Computed values

SrBaSeTe in R3m / M08-SO / computed bandgap: 4.00 eV
AsTeS2 in P1 / r²SCAN+D3(BJ) (remark: without LO-TO splitting) / highest phonon wavenumber at q = 0 (without LO–TO splitting): 374 1/cm